{"formula": "monoclinic ZrO2", "case": "Al_Zr–N_O pair, charge -1, spin 1/2, on the O site with 3 Zr at a mean 2.09 Å, about C1 symmetry, nucleus: Zr with 6 O at 2.04 to 2.29 Å and 1 N at 2.20 Å, 2.2 Å from the atom with the most spin", "xc": "PBEsol on HSE06 geometries", "remark": "this charge is never the stable one", "⁹¹Zr quadrupole coupling constant C_Q [MHz]": -23.0, "integrated spin magnetization in the atom's Voronoi volume [electrons]": 0.003}
{"formula": "the gas-phase ligand exchange Ni(acac)2 + SiH3N(CH3)2 → Ni(N(CH3)2)(acac) + SiH3OC(CH3)(CHC(CH3)(O))", "case": "acac: acetylacetonate", "xc": "transition-state theory with Eckart tunneling on PBE0-D3(BJ)//ωB97X-D3(BJ)", "remark": "not checked against measurements; a ground state's spin is unsure; a far lower saddle may exist", "log10 of the high-pressure-limit rate constant (cm³ molecule⁻¹ s⁻¹) at 100 °C": -25.7, "log10 of the high-pressure-limit rate constant (cm³ molecule⁻¹ s⁻¹) at 200 °C": -23.3, "log10 of the high-pressure-limit rate constant (cm³ molecule⁻¹ s⁻¹) at 300 °C": -22.2, "log10 of the high-pressure-limit rate constant (cm³ molecule⁻¹ s⁻¹) at 400 °C": -21.4}
{"formula": "diamond(100)-2×1 with two H per dimer (one per atom) and an adsorbed HF coverage of 3.0 nm⁻²", "case": "surface unit cell of 1.01 nm²", "xc": "HSE06//r²SCAN+rVV10", "remark": "a rebuilt layer, which a real surface needn't reach; r2SCAN+rVV10 missed its lab check on level shifts", "vacuum level offset between the modified and unmodified surfaces (modified minus unmodified), referenced to the bulk-like region of the slab [eV]": 0.79}
{"formula": "diamond cubic Si", "sg": "Fd-3m", "case": "Se on Si's site next to Te on Si's site, net spin 1 μB at charge +1 and 0 μB at charge 0", "xc": "HISS", "remark": "depends on the cell's size; such values missed their lab check", "vertical PL energy, conduction band electron captured by the defect at q = +1 [eV]": 0.08, "vertical photoionization energy for electron emission from charge state 0 [eV]": 0.10, "vertical luminescence energy for valence-band hole capture, initial defect charge 0 [eV]": 1.32, "vertical photoionisation energy for hole release from charge state +1 [eV]": 1.34}